First-principles data

Formula & System & Method & Electron affinity (EA) [eV] \\
\hline
Al2SeS & sheet, on the lattice of Ga2SeS & HSE06 & 3.76 \\